Computed values

orthorhombic La4N2Te3 (space group Pnma, No. 62) | HSE06 | calculated Eg 1.44 eV
rhombohedral MgHf2ZrRh4 (space group R-3m, No. 166) | r²SCAN | calculated Eg 0.00 eV
rhombohedral K2Pb(BO3)2 (space group R-3m, No. 166) | HSE06 | calculated Eg 2.06 eV
monoclinic Na2ZnAsH (space group P21/m, No. 11) | r²SCAN | calculated Eg 1.65 eV
trigonal Fr2LiGaF6 (space group P-3m1, No. 164) | HSE06 | calculated Eg 8.21 eV
Au2InAlTe4 (space group I-4) | HSE06 | calculated Eg 0.63 eV
ScH2Cl (space group R-3m) | HSE06 | calculated Eg 0.75 eV
K2SrHfH8 (space group I-4) | HSE06 | calculated Eg 3.27 eV